Calculated properties

compound; symmetry; case; functional; remark; result; experiment
cubic K3Sb; -; at 3 GPa; LDA; -; lowest zone-center optical phonon frequency (negative if imaginary) 87.51 1/cm; -
MgZnO2; Pm; +0.75% shear strain between [001] and [010]; GLLB-SC; -; me* 0.34 m₀; -
fcc Al; -; -; r²SCAN; -; "electronic density of states near the Fermi level (within about 0.2 eV) 0.348 states/eV per atom; mean magnitude of the group velocity on the Fermi surface 15.40 10⁵ m/s; Voigt–Reuss–Hill shear modulus 45.68 GPa; Young's modulus (Voigt–Reuss–Hill average) 117.8 GPa; single-crystal elastic constant C11 146.1 GPa; single-crystal elastic constant C12 67.04 GPa"; shear modulus 25 GPa, Young's modulus 72 GPa (fcc, 293 K), C11 106.8 GPa (single crystal, 298 K, adiabatic), C12 61.3 GPa (cubic, single crystal, 298 K)
trigonal C6Si5Zr; P3m1, #156; -; GGA-PBE; doubtful; direction-averaged hole mass mh (harmonic mean) 0.544 m₀; -